When CCHCC(ads) → CHC(ads) + C2(ads) on Ru(10-15) is calculated with harmonic transition-state theory on rev-vdW-DF2 (remark: this method missed its lab check on barriers), the log10 of the forward rate coefficient in s⁻¹ at 200 °C is 7.3, the log10 of the forward rate coefficient in s⁻¹ at 300 °C is 8.3, the log10 of the forward rate coefficient in s⁻¹ at 400 °C is 9.0 and the log10(k_rev/s⁻¹) at 300 °C, per site at unit coverages is -1.2.

When the reaction cyclo[CH(SiCl)CHCHCHCH]* → cyclo[CH(Si)CHCHCHCH]* + Cl* on Si/Ti-terminated C54-TiSi2(131) (axes a < b < c) is calculated with harmonic transition-state theory on rev-vdW-DF2 (remark: this method missed its lab check on barriers; the barrier may be too low, as DFT didn't follow the whole path), the log10 of the forward rate coefficient in s⁻¹ at 200 °C is 8.4, the log10 of the forward rate coefficient in s⁻¹ at 300 °C is 9.2, the log10 of the forward rate coefficient in s⁻¹ at 400 °C is 9.7 and the log10(k_rev/s⁻¹) at 300 °C, per site at unit coverages is 0.3.

When the reaction CH2CHCC* → CHCHCC* + H* on Mo(110) is calculated with harmonic transition-state theory on rev-vdW-DF2 (remark: this method missed its lab check on barriers), the log10 of the forward rate coefficient in s⁻¹ at 200 °C is 9.0, the log10 of the forward rate coefficient in s⁻¹ at 300 °C is 9.8, the log10 of the forward rate coefficient in s⁻¹ at 400 °C is 10.3 and the log10(k_rev/s⁻¹) at 300 °C, per site at unit coverages is 5.9.

When splitting of chemisorbed SiF2CH3 into adsorbed SiFCH3 and a fluorine adatom on Si-terminated TaSi2(10-12) is calculated with harmonic transition-state theory on RPBE//rev-vdW-DF2 (remark: the saddle has no imaginary mode on a rigid slab), the log10 of the forward rate coefficient in s⁻¹ at 200 °C is 10.0, the log10 of the forward rate coefficient in s⁻¹ at 300 °C is 10.4 and the log10 of the forward rate coefficient in s⁻¹ at 400 °C is 10.7.

When the decomposition of chemisorbed or physisorbed CH2CC to surface-bound CHCC and H on Al/Sc-terminated Al3Sc(111) is calculated with harmonic transition-state theory on r2SCAN+rVV10//rev-vdW-DF2 (remark: the same calculation in rev-vdW-DF2 missed its lab check on barriers), the log10 of the forward rate coefficient in s⁻¹ at 200 °C is 8.3, the log10 of the forward rate coefficient in s⁻¹ at 300 °C is 9.0, the log10 of the forward rate coefficient in s⁻¹ at 400 °C is 9.6 and the log10(k_rev/s⁻¹) at 300 °C, per site at unit coverages is 5.2.

When the reaction RhCp(CO)* → Rh(Cp)* + CO* on Rh(211) is calculated with harmonic transition-state theory on RPBE//rev-vdW-DF2, the log10 of the forward rate coefficient in s⁻¹ at 200 °C is 9.6, the log10 of the forward rate coefficient in s⁻¹ at 300 °C is 10.2, the log10 of the forward rate coefficient in s⁻¹ at 400 °C is 10.6 and the log10(k_rev/s⁻¹) at 300 °C, per site at unit coverages is 7.7.

When the elementary step Ti(C6H6)* → Ti* + C6H6* on the Al-terminated Al3Ti(110) slab is calculated with harmonic transition-state theory on r2SCAN+rVV10//rev-vdW-DF2 (remark: the same calculation in rev-vdW-DF2 missed its lab check on barriers; the saddle has no imaginary mode on a rigid slab), the log10 of the forward rate coefficient in s⁻¹ at 200 °C is -10.3, the log10 of the forward rate coefficient in s⁻¹ at 300 °C is -6.0, the log10 of the forward rate coefficient in s⁻¹ at 400 °C is -3.1 and the log10(k_rev/s⁻¹) at 300 °C, per site at unit coverages is 9.2.

When the decomposition of chemisorbed or physisorbed CH3CCH2N(CH3)CH3 to surface-bound CH3CCHN(CH3)CH3 and H on Al/Ni-terminated NiAl(110) is calculated with harmonic transition-state theory on optB88-vdW//rev-vdW-DF2 (remark: the same calculation in rev-vdW-DF2 missed its lab check on barriers), the log10 of the forward rate coefficient in s⁻¹ at 200 °C is 7.5, the log10 of the forward rate coefficient in s⁻¹ at 300 °C is 8.5, the log10 of the forward rate coefficient in s⁻¹ at 400 °C is 9.3 and the log10(k_rev/s⁻¹) at 300 °C, per site at unit coverages is 6.4.